Simulation summary

- Al₄NP₃ in R3m, (11-20)-oriented surface, film 7.4 angstroms in thickness: HSE calculated VBM–CBM gap 2.31 eV
- NbSiSe in P4/nmm, nanosheet, 1-layer slab: rVV10 ΔHf -0.53 eV per atom
- Ba₆RhSb₂ in P31m, Rh(Sb)⁰, simulation box of 27 atoms: HSE density of states N(E) averaged over approximately EF ± 0.4 eV 0.632 states/eV per atom
- Sr₂Ca₂MgIn₃ in R3m: LDA calculated VBM–CBM gap 0.00 eV